Computed values

formula	method	remark	log10 of the rate constant of the forward reaction in s⁻¹ at 200 °C	log10 of the rate constant of the forward reaction in s⁻¹ at 300 °C	log10 of the rate constant of the forward reaction in s⁻¹ at 400 °C	log10 of the backward rate constant in site⁻¹ s⁻¹ at 300 °C and unit coverages
the reaction SiH2OC(CH3)(CHC(CH3)(O))* → SiHOC(CH3)(CHC(CH3)(O))* + H* on Mo(321)	harmonic transition-state theory on optB88-vdW//rev-vdW-DF2	the same calculation in rev-vdW-DF2 missed its lab check on barriers	12.1	12.4	12.5	7.3
the reaction RuO(MeCp)* → Ru(MeCp)* + O* on Ru(0001)	harmonic transition-state theory on optB88-vdW//rev-vdW-DF2	the same calculation in rev-vdW-DF2 missed its lab check on barriers	11.3	11.6	11.7	5.5